{"formula": "MnFe2Co8Ni", "sg": "Cmm2", "xc": "SevenNet-l3i5 (machine-learned potential)", "Hill shear modulus [GPa]": 84.41, "Young's modulus (Voigt–Reuss–Hill average) [GPa]": 222.7}
{"formula": "cubic tin tetrabromide", "sg": "P4̄3m", "xc": "DFT (LDA)", "Hill shear modulus [GPa]": 5.55, "Young's modulus (Voigt–Reuss–Hill average) [GPa]": 14.19, "elastic constant C11 [GPa]": 15.85, "elastic constant C12 [GPa]": 8.06, "elastic constant C44 [GPa]": 7.03}
{"formula": "trigonal Hg₂Cd₂S₃Se", "sg": "P3m1", "xc": "PBE+D3", "Hill shear modulus [GPa]": 13.69, "Young's modulus (Voigt–Reuss–Hill average) [GPa]": 37.87, "elastic constant C11 [GPa]": 74.05, "elastic constant C12 [GPa]": 48.29, "elastic constant C13 [GPa]": 39.34, "elastic constant C33 [GPa]": 83.26}
{"formula": "V2SeS", "sg": "P-6m2", "xc": "PET-MAD-S 1.6 (machine-learned potential)", "Hill shear modulus [GPa]": 94.98, "Young's modulus (Voigt–Reuss–Hill average) [GPa]": 231.4, "elastic constant C11 [GPa]": 210.1, "elastic constant C12 [GPa]": 74.55, "elastic constant C13 [GPa]": 95.72, "elastic constant C33 [GPa]": 307.2}
{"formula": "Ga4AlP3As2", "sg": "Cm", "xc": "GFN1-xTB (tight binding)", "Hill shear modulus [GPa]": 35.69, "Young's modulus (Voigt–Reuss–Hill average) [GPa]": 90.47, "Poisson's ratio νH in the Hill approximation": 0.268, "empirical Vickers hardness estimate [GPa]": 5.389, "longitudinal sound velocity vl (polycrystalline) [km/s]": 5.292, "transverse sound velocity vt of the polycrystalline aggregate [km/s]": 2.981}
{"formula": "tetragonal Hg₃ZnTe₄", "sg": "P4̄m2", "xc": "AM05", "Hill shear modulus [GPa]": 15.87, "Young's modulus (Voigt–Reuss–Hill average) [GPa]": 42.24, "elastic constant C11 [GPa]": 64.68, "elastic constant C12 [GPa]": 24.88, "elastic constant C13 [GPa]": 35.42, "elastic constant C33 [GPa]": 53.90}
{"formula": "tetragonal GeSi₄C₅", "sg": "I4̄m2", "xc": "PET-OMat-S (machine-learned potential)", "Hill shear modulus [GPa]": 172.9, "Young's modulus (Voigt–Reuss–Hill average) [GPa]": 402.0, "elastic constant C11 [GPa]": 461.2, "elastic constant C12 [GPa]": 18.73, "elastic constant C13 [GPa]": 116.6, "elastic constant C33 [GPa]": 360.2}
{"formula": "tetragonal KYTi₂O₆", "sg": "P4/mmm", "xc": "MACE-MPA-0 (machine-learned potential)", "Hill shear modulus [GPa]": 97.77, "Young's modulus (Voigt–Reuss–Hill average) [GPa]": 248.8, "elastic constant C11 [GPa]": 306.0, "elastic constant C12 [GPa]": 108.7, "elastic constant C13 [GPa]": 115.3, "elastic constant C33 [GPa]": 355.1}
{"formula": "Sc4AlN5", "sg": "Immm", "xc": "DFT-PBEsol", "Hill shear modulus [GPa]": 162.6, "Young's modulus (Voigt–Reuss–Hill average) [GPa]": 390.6, "Poisson's ratio νH in the Hill approximation": 0.202, "longitudinal sound velocity vl (polycrystalline) [km/s]": 10.03, "transverse sound velocity vt of the polycrystalline aggregate [km/s]": 6.132, "ΘD (elastic) [K]": 916.7}
{"formula": "hexagonal ScTi₆Sn₆", "sg": "P6/mmm", "xc": "SevenNet-0 (machine-learned potential)", "Hill shear modulus [GPa]": 24.30, "Young's modulus (Voigt–Reuss–Hill average) [GPa]": 66.59, "elastic constant C11 [GPa]": 108.8, "elastic constant C12 [GPa]": 78.72, "elastic constant C13 [GPa]": 66.50, "elastic constant C33 [GPa]": 127.4}
{"formula": "antiperovskite Sc₃InN", "sg": "Pm3̄m", "xc": "PET-OMat-S (machine-learned potential)", "Hill shear modulus [GPa]": 83.41, "Young's modulus (Voigt–Reuss–Hill average) [GPa]": 197.7, "elastic constant C11 [GPa]": 209.8, "elastic constant C12 [GPa]": 51.85, "elastic constant C44 [GPa]": 86.52}
{"formula": "InAlN2", "sg": "P3m1", "xc": "PET-OMat-S (machine-learned potential)", "Hill shear modulus [GPa]": 73.54, "Young's modulus (Voigt–Reuss–Hill average) [GPa]": 189.2, "elastic constant C11 [GPa]": 247.7, "elastic constant C12 [GPa]": 95.17, "elastic constant C13 [GPa]": 88.13, "elastic constant C33 [GPa]": 293.7}